We ran r²SCAN on Re migration by the vacancy mechanism in ZrSi2 (Cmcm) (on Zr's site, paired with a vacancy of Zr, axes c < a < b) and found that its net Bader charge of the Re atom in the transition state is -0.91 e, its magnetic moment of Re at the transition state is 0 Bohr magnetons, its transition-state relaxation volume is -0.1 Å³ and its minimum Re-Si distance at the transition state is 2.33 Å.
When diamond (Fd-3m) with Bi on 0.781% of the C sites (1.4×10²¹ cm⁻³) (periodic array of neutral dopants, at the undoped r2SCAN lattice, no spin-orbit coupling) is calculated with LAK on r2SCAN geometries (remark: not checked against measurements; its carriers are neither clearly free nor bound), the mean energy of the majority-spin Bi s level in the conduction band (above the valence band edge) is 4.48 eV, the bottom of the majority-spin Bi s level in the conduction band (above the valence band edge) is 4.11 eV, the top of the majority-spin Bi s level in the conduction band (above the valence band edge) is 4.64 eV, the filling of the majority-spin Bi s level in the conduction band is 52 % and the share on Bi of the majority-spin Bi s level in the conduction band is 33 %.
When a complex of a gallium interstitial and a calcium substitutional on gallium (Gaᵢ–Ca_Ga) in β-Ga₂O₃ (charge +1, spin 1/2, on the Ga site with 6 O at a mean 2.00 Å, about C1 symmetry, nucleus: Ga with 4 O at 1.82 to 2.12 Å and 1 Ga at 2.47 Å, part of the defect and with the most spin) is calculated with DD-PBE0 on HSE06 geometries (remark: this charge is never the stable one; the isotropic part lacks core polarization), the Fermi contact term for ⁶⁹Ga is 2147 MHz and the dipolar hyperfine coupling T(⁶⁹Ga) (A∥ = A_iso + 2T) is 74.7 MHz.
When a Zn atom (neighbours O at 2.03, 2.08, 2.11, 2.12 and 2.14 Å; nearest metal Ga at 2.92 Å) in amorphous InGaZnO_x (In/Ga/Zn molar ratio 2/3/1) (pristine structure from quench run 7) is calculated with HSE06 ΔSCF on r2SCAN geometries (remark: not checked against measurements; a learned potential made the glass), the zinc 2p core-level binding energy minus its mean value in the film without defects is 0.07 eV.